DFT results

Calculations on LaCe2Ir9 (R3m, rhombohedral) with DFT-LDA yield a V/N of 17.5 Å^3/atom.

Calculations on CdHgTe2 (P3m1, trigonal) with r2SCAN meta-GGA yield a V/N of 35.5 Å^3/atom.

With MACE-MPA-0+D3(BJ) (machine-learned potential), we obtain for Al6As3SbP2 (Cm, monoclinic) a V/N of 22.6 Å^3/atom.

Calculations on WGeSi (Cmmm, orthorhombic) with DFT (PBE) yield a V/N of 14.6 Å^3/atom.